First-principles data

| compound | symmetry | case | functional | remark | magnetic moment [μB per atom] |
|---|---|---|---|---|---|
| MnHgSeTe | P3m1 | (11-20) surface, 4.4 Å film | HSE06 hybrid DFT | not the ground state | 1.25 |